[LAK] Na2TlPO4 (I-42m): m_e* = 0.67 m_0
[r2SCAN] cubic Ti₄Rh₄Bi₃As (titanium rhodium bismuth arsenide) (P4̄3m, cubic): m_e* = 0.84 m_0
[PBEsol] scheelite-type YVO4 (I41/a) (remark: doubtful): m_e* = 2.96 m_0
[r2SCAN] rhombohedral Pb₂SnI₆ (lead tin iodide) (R3̄m, rhombohedral): m_e* = 0.39 m_0